Simulation summary

At the r²SCAN molecular dynamics level, the recoil ejection of SiHCl2 from the surface of H-covered Si(111) (one H on each first-layer Si) after incorporating 5.2 HCl units per nm² of surface (SiHCl2 with 1 Si-Si bond to the surface given 4.954 eV of translational energy straight out along the normal, its Si starting 2.82 Å under the highest atom, single run in a 1.15 nm² cell at 0 K) shows an atomic-sphere magnetic moment of the SiHCl2 group at t = 346.19 fs of 0.47 μ_B and an atomic-sphere magnetic moment of the SiHCl2 group at t = 477.92 fs of 0.47 μ_B.